First-principles data

Compound & Case & Method & Remark & log10 of the frequency factor for reaction of the adsorbed molecule in s⁻¹ at 250 °C & log10 of the rate constant from the adsorbed state in s⁻¹ at 250 °C \\
\hline
dried amorphous SiO2, with strained, exposed Si and 1.4 free OH per nm² & reaction O-H* + SiMe3(NMe2) → O-SiMe3* + HNMe2 (SiMe3(NMe2) = (dimethylamino)trimethylsilane), 1.45 nm² cell, gas at 10 Pa & transition-state theory on r2SCAN+rVV10 & this method missed its lab check on sticking probabilities; one patch of a glass that a learned potential made; the slab has a lower form; with estimated vibrations & 14.8 & 0.8 \\